Calculated properties

gaseous C3F6, name: hexafluoropropene; ωB97M-V//ωB97X-D3(BJ); C 2p contribution to the hole orbital after ionisation without geometry relaxation 59 %; F 2p contribution to the hole orbital after ionisation without geometry relaxation 34 %; fraction of the vertically ionized orbital outside the occupied free-atom shells 7 %; √⟨r²⟩ of the orbital emptied upon vertical ionization 1.4 Å